Computed values

Al3Ga8 in No. 12, neutral interstitial Ga, 44-atom cell, Ga-rich by HSE06 (remark: doubtful: it includes the strain energy of another functional's geometry) → formation energy 1.12 eV
RuV15 in No. 221, neutral vacancy on the vanadium sublattice (site 4 of 4), 32-atom cell, Ru-rich by vdW-DF-cx (remark: doubtful: it includes the strain energy of another functional's geometry) → formation energy 2.84 eV
Sc2Co6B in Fm-3m, neutral Co-on-B antisite, 36-atom cell, from the pure elements by r2SCAN+rVV10 (remark: doubtful: the cells may be in different spin or electronic states, so their differences needn't come from the stated change) → formation energy 0.02 eV
PdCa3Ba in No. 221, neutral vacancy on the Ca sublattice, 35-atom cell, from the pure elements by PBEsol → formation energy 1.19 eV
Si5C7 in No. 25, neutral Si-on-C antisite (site 6 of 7), 48-atom cell, Si-rich by r²SCAN → formation energy 1.66 eV
AlGaMgO4 in No. 12, neutral vacancy on the O sublattice (next to 1 Al, 1 Ga and 2 Mg), 42-atom cell, from the pure elements by SevenNet-l3i5+D3(BJ) (machine-learned potential) → formation energy 5.97 eV
UOSe in No. 129, neutral vacancy on the Se sublattice, 24-atom cell, from the pure elements by PBEsol → formation energy 2.80 eV
Ir2Fe in No. 11, neutral H in an interstitial position, 24-atom cell, Ir-rich by vdW-DF-cx (remark: doubtful: it includes the strain energy of another functional's geometry) → formation energy 0.53 eV
ZnCd5S3Se3 in No. 6, neutral vacancy on the Cd sublattice (site 4 of 5), 24-atom cell, from the pure elements by PET-MAD-S 1.6 (machine-learned potential) → formation energy 3.81 eV
Ti4SiC2As in No. 187, neutral vacancy on the Ti sublattice (site 1 of 2), 32-atom cell, from the pure elements by PBEsol → formation energy 4.76 eV
NiFrBr3 in No. 194, neutral vacancy on the Ni sublattice, 30-atom cell, from the pure elements by r2SCAN+rVV10 (remark: doubtful: it includes the strain energy of another functional's geometry) → formation energy 3.26 eV
MgCrO4 in C2/m, neutral O interstitial, 24-atom cell, from the pure elements by HSE06 → formation energy 1.92 eV
Ga2In4PAs5 in No. 5, neutral vacancy on the In sublattice (next to 4 As), 36-atom cell, from the pure elements by r²SCAN → formation energy 3.62 eV
VMoW2Se8 in No. 25, neutral vacancy on the Se sublattice (site 4 of 4), 24-atom cell, from the pure elements by HSE06 (remark: doubtful: it includes the strain energy of another functional's geometry) → formation energy 1.87 eV
In2Ba4O in No. 11, neutral N in an interstitial position, 28-atom cell, from the pure elements by r2SCAN+D3(BJ) (remark: doubtful: it includes the strain energy of another functional's geometry) → formation energy -0.94 eV
MgPd5Ga2 in I4/mmm, neutral Mg-on-Ga antisite, 32-atom cell, from the pure elements by PET-MAD-S 1.6 (machine-learned potential) → formation energy -0.05 eV